{"compound": "CuAu-ordered CuInS2", "space_group": "P-4m2", "system": "at 300 K", "method": "r²SCAN", "cubic-to-harmonic force ratio in percent at classical thermal displacements": 22, "percent 4-phonon contribution to τ⁻¹ of heat-carrying phonons": 23, "percentage of κ_lat carried by phonon coherences": 1}
{"compound": "Al1 Cr4 Mn1 S8", "space_group": "F-43m", "system": "evaluated at temperature T = 300 K", "method": "r²SCAN", "cubic-to-harmonic force ratio in percent at classical thermal displacements": 18, "percent 4-phonon contribution to τ⁻¹ of heat-carrying phonons": 4, "percentage of κ_lat carried by phonon coherences": 2}
{"compound": "Co1 O10 P2 Ti2", "space_group": "P21/c", "system": "evaluated at temperature T = 300 K", "method": "r2SCAN+U", "cubic-to-harmonic force ratio in percent at classical thermal displacements": 14, "percent 4-phonon contribution to τ⁻¹ of heat-carrying phonons": 9, "percentage of κ_lat carried by phonon coherences": 13}
{"compound": "barium magnesium fluoride (BaMgF4)", "space_group": "Cmc21", "system": "evaluated at temperature T = 300 K", "method": "r²SCAN", "cubic-to-harmonic force ratio in percent at classical thermal displacements": 19, "percent 4-phonon contribution to τ⁻¹ of heat-carrying phonons": 16, "percentage of κ_lat carried by phonon coherences": 27}